Simulation summary

* Nb2FeB2 [P4/mbm]: r2SCAN meta-GGA maximum local moment m$_{max}$ 2.34 Bohr magnetons, magnetization 0.00 T, spin polarization ratio at the Fermi energy (absolute value) 0.0 %, magnetic energy difference ΔE = E$_{other}$ − E$_{FM}$ (lowest-energy other order) -50 meV per magnetic atom
* β-FeO$_{4}$S: r²SCAN+U maximum local moment m$_{max}$ 3.44 Bohr magnetons, magnetization 0.00 T, magnetic energy difference ΔE = E$_{other}$ − E$_{FM}$ (lowest-energy other order) -4 meV per magnetic atom; vs measured: FeO4S (orthorhombic, Cmcm): ordered moment 4.1 μB (for Fe, 4.2 K)
* RbCuFeF6 [P1]: r2SCAN meta-GGA maximum local moment m$_{max}$ 3.95 Bohr magnetons, magnetization 0.00 T, magnetic energy difference ΔE = E$_{other}$ − E$_{FM}$ (lowest-energy other order) -55 meV per magnetic atom
* F$_{2}$Fe$_{2}$O$_{5}$S [Ima2, #46]: DFT (PBE) maximum local moment m$_{max}$ 3.40 Bohr magnetons, magnetization 0.00 T, magnetic energy difference ΔE = E$_{other}$ − E$_{FM}$ (lowest-energy other order) -332.5 meV per magnetic atom
* Cl$_{9}$Fe$_{2}$Rb$_{3}$ [P6$_{3}$mc, #186]: HSE06+D3 maximum local moment m$_{max}$ 4.01 Bohr magnetons, magnetization 0.00 T, magnetic energy difference ΔE = E$_{other}$ − E$_{FM}$ (lowest-energy other order) -64 meV per magnetic atom
* AuCuTi [Imm2, #44]: r2SCAN meta-GGA maximum local moment m$_{max}$ 0.57 Bohr magnetons, magnetization 0.00 T, spin polarization ratio at the Fermi energy (absolute value) 0.0 %, magnetic energy difference ΔE = E$_{other}$ − E$_{FM}$ (lowest-energy other order) -15 meV per magnetic atom
* CaFe$_{2}$O$_{6}$Zr [C2/c, #15]: r2SCAN meta-GGA maximum local moment m$_{max}$ 3.56 Bohr magnetons, magnetization 0.00 T, magnetic energy difference ΔE = E$_{other}$ − E$_{FM}$ (lowest-energy other order) -252 meV per magnetic atom
* Co$_{2}$Fe$_{3}$Ga [P4/mmm, #123]: r2SCAN meta-GGA maximum local moment m$_{max}$ 3.05 Bohr magnetons, magnetization 1.88 T, spin polarization ratio at the Fermi energy (absolute value) 7 %, magnetic energy difference ΔE = E$_{other}$ − E$_{FM}$ (lowest-energy other order) 108 meV per magnetic atom
* BCrNi [Cmcm, #63]: r2SCAN meta-GGA maximum local moment m$_{max}$ 1.71 Bohr magnetons, magnetization 0.00 T, spin polarization ratio at the Fermi energy (absolute value) 0.0 %, magnetic energy difference ΔE = E$_{other}$ − E$_{FM}$ (lowest-energy other order) -73 meV per magnetic atom
* Ca9FeO10 [R-3m]: r²SCAN+U (remark: the magnetic order is undecided) maximum local moment m$_{max}$ 3.56 Bohr magnetons, magnetization 0.17 T, magnetic energy difference ΔE = E$_{other}$ − E$_{FM}$ (lowest-energy other order) 0.0 meV per magnetic atom
* Cu$_{2}$O$_{4}$Sc [I4$_{1}$/a, #88]: r2SCAN meta-GGA maximum local moment m$_{max}$ 0.57 Bohr magnetons
* Li$_{3}$Ni$_{4}$O$_{8}$Sb [C2/m, #12]: r²SCAN+U maximum local moment m$_{max}$ 1.68 Bohr magnetons, magnetization 0.31 T, magnetic energy difference ΔE = E$_{other}$ − E$_{FM}$ (lowest-energy other order) -49 meV per magnetic atom
* BaCoO$_{6}$Si$_{2}$ [C2/c, #15]: r²SCAN+U maximum local moment m$_{max}$ 2.64 Bohr magnetons, magnetization 0.00 T, magnetic energy difference ΔE = E$_{other}$ − E$_{FM}$ (lowest-energy other order) -1 meV per magnetic atom
* NaCdCrF5 [Pmmm]: r²SCAN+U maximum local moment m$_{max}$ 2.92 Bohr magnetons, magnetization 0.00 T, magnetic energy difference ΔE = E$_{other}$ − E$_{FM}$ (lowest-energy other order) -29 meV per magnetic atom
* F$_{2}$FeO$_{6}$S$_{2}$ [P$\bar{1}$, #2]: r²SCAN+U (remark: the magnetic order is undecided) maximum local moment m$_{max}$ 3.51 Bohr magnetons, magnetization 0.30 T, magnetic energy difference ΔE = E$_{other}$ − E$_{FM}$ (lowest-energy other order) -2 meV per magnetic atom
* Hf2VTe2 [I4/mmm]: r²SCAN+rVV10 maximum local moment m$_{max}$ 1.71 Bohr magnetons, magnetization 0.00 T, spin polarization ratio at the Fermi energy (absolute value) 0.0 %, magnetic energy difference ΔE = E$_{other}$ − E$_{FM}$ (lowest-energy other order) -9 meV per magnetic atom
* Be$_{2}$MnRh [Fm$\bar{3}$m, #225]: r2SCAN meta-GGA maximum local moment m$_{max}$ 3.31 Bohr magnetons, magnetization 0.92 T, spin polarization ratio at the Fermi energy (absolute value) 48 %, magnetic energy difference ΔE = E$_{other}$ − E$_{FM}$ (lowest-energy other order) 49.3 meV per magnetic atom
* ordered MnSe$_{0.4}$S$_{0.6}$ [C2, #5]: r²SCAN+rVV10 maximum local moment m$_{max}$ 4.12 Bohr magnetons, magnetization 0.00 T, magnetic energy difference ΔE = E$_{other}$ − E$_{FM}$ (lowest-energy other order) -182 meV per magnetic atom
* EuPb$_{3}$Se$_{4}$ [Cmmm, #65]: r²SCAN+rVV10 (remark: the magnetic order is undecided) maximum local moment m$_{max}$ 6.82 Bohr magnetons, magnetization 0.35 T, spin polarization ratio at the Fermi energy (absolute value) 73 %, magnetic energy difference ΔE = E$_{other}$ − E$_{FM}$ (lowest-energy other order) 1 meV per magnetic atom
* CGd$_{2}$Th$_{3}$ [R$\bar{3}$m, #166]: r2SCAN meta-GGA maximum local moment m$_{max}$ 7.61 Bohr magnetons, magnetization 0.00 T, spin polarization ratio at the Fermi energy (absolute value) 0.0 %, magnetic energy difference ΔE = E$_{other}$ − E$_{FM}$ (lowest-energy other order) -12 meV per magnetic atom
* As$_{3}$Be$_{3}$MnRb [P4mm, #99]: r²SCAN+rVV10 maximum local moment m$_{max}$ 3.72 Bohr magnetons, magnetization 0.00 T, magnetic energy difference ΔE = E$_{other}$ − E$_{FM}$ (lowest-energy other order) -450.4 meV per magnetic atom
* Fe$_{2}$GeN$_{3}$ [Imm2, #44]: r2SCAN meta-GGA maximum local moment m$_{max}$ 3.14 Bohr magnetons, magnetization 0.00 T, spin polarization ratio at the Fermi energy (absolute value) 0.0 %
* Cu$_{2}$MgNi$_{2}$O$_{5}$ [C2/m, #12]: r2SCAN meta-GGA maximum local moment m$_{max}$ 1.54 Bohr magnetons, magnetization 0.00 T
* F$_{2}$MnO$_{5}$Ta$_{2}$ [C2/c, #15]: r²SCAN+U maximum local moment m$_{max}$ 4.25 Bohr magnetons, magnetization 0.00 T, magnetic energy difference ΔE = E$_{other}$ − E$_{FM}$ (lowest-energy other order) -8 meV per magnetic atom